Calculated properties

At the DFT (PBE) level, the (100) face of InGa4As5 (Imm2) (8.3 Å film) shows a mean distance to the nearest neighbour of 2.498 Å, a distance between the film's outermost nuclei of 6.837 Å and a shortest distance between two atoms of 2.466 Å. At the DFT (PBE) level, the (010) face of TiIrO4 (Cmmm) (13.1 Å film) shows a mean distance to the nearest neighbour of 1.949 Å, a distance between the film's outermost nuclei of 12.34 Å and a shortest distance between two atoms of 1.818 Å. At the DFT (PBE) level, the (10-10) face of MnBi (P6_3/mmc) (3.7 Å film) shows a mean distance to the nearest neighbour of 2.810 Å, a distance between the film's outermost nuclei of 2.167 Å and a shortest distance between two atoms of 2.810 Å. According to DFT (PBEsol), the (0001) face of 4H-Cu (14.5 Å film) has a mean distance to the nearest neighbour of 2.510 Å, a distance between the film's outermost nuclei of 12.31 Å and a shortest distance between two atoms of 2.504 Å. At the DFT (PBEsol) level, the (100) surface of Si5C2Ge3 (I-4m2) (3.6 Å film) shows a mean distance to the nearest neighbour of 2.135 Å, a distance between the film's outermost nuclei of 4.443 Å and a shortest distance between two atoms of 1.806 Å. According to DFT (PBE), the (010) face of MgZn3O4 (Amm2) (4.0 Å film) has a mean distance to the nearest neighbour of 1.924 Å, a distance between the film's outermost nuclei of 2.757 Å and a shortest distance between two atoms of 1.878 Å. According to DFT (PBEsol), the (110) face of γ-CuI (F-43m) (6.3 Å film) has a mean distance to the nearest neighbour of 2.541 Å, a distance between the film's outermost nuclei of 4.673 Å and a shortest distance between two atoms of 2.518 Å. According to DFT (PBE), the (100) face of IrNiGe2 (Pmn2_1) (3.6 Å film) has a mean distance to the nearest neighbour of 2.415 Å, a distance between the film's outermost nuclei of 2.581 Å and a shortest distance between two atoms of 2.415 Å. According to DFT (PBE), the (010) surface of M-YTaO4 (C2/c) (16.6 Å film) has a mean distance to the nearest neighbour of 1.958 Å, a distance between the film's outermost nuclei of 15.84 Å and a shortest distance between two atoms of 1.863 Å. At the DFT (PBE) level, the (110) surface of Pb2OFCl (Cmme) (10.6 Å film) shows a mean distance to the nearest neighbour of 2.406 Å, a distance between the film's outermost nuclei of 8.650 Å and a shortest distance between two atoms of 2.155 Å. At the DFT (PBE) level, the (11-20) surface of Zn3GeO4 (R3m) (8.5 Å film) shows a mean distance to the nearest neighbour of 1.912 Å, a distance between the film's outermost nuclei of 8.071 Å and a shortest distance between two atoms of 1.834 Å. At the DFT (PBEsol) level, the (111) surface of L12 TiCo3 (Pm-3m) (4.1 Å film) (remark: doubtful) shows a mean distance to the nearest neighbour of 2.395 Å, a distance between the film's outermost nuclei of 2.125 Å and a shortest distance between two atoms of 2.372 Å. According to DFT (PBE), the (100) face of NaZnSb (P4/nmm) (8.9 Å film) has a mean distance to the nearest neighbour of 2.847 Å, a distance between the film's outermost nuclei of 6.876 Å and a shortest distance between two atoms of 2.629 Å. At the DFT (PBE) level, the (101) face of CuO (P4_2/mmc) (10.2 Å film) shows a mean distance to the nearest neighbour of 1.899 Å, a distance between the film's outermost nuclei of 8.769 Å and a shortest distance between two atoms of 1.846 Å. According to DFT (PBEsol), the (110) face of NiCu (P4/nmm) (7.0 Å film) has a mean distance to the nearest neighbour of 2.409 Å, a distance between the film's outermost nuclei of 5.284 Å and a shortest distance between two atoms of 2.363 Å. According to DFT (r2SCAN), the (010) face of CrTiHfN3 (Imm2) (8.6 Å film) has a mean distance to the nearest neighbour of 2.089 Å, a distance between the film's outermost nuclei of 6.653 Å and a shortest distance between two atoms of 2.008 Å.